Compound; Space group; System; Functional; Average in-plane normal stress (+ tensile, − compressive) [GPa]
Ti3VO8; C222, #21; biaxially strained by -1.5% in the (100) plane; r²SCAN; -3.531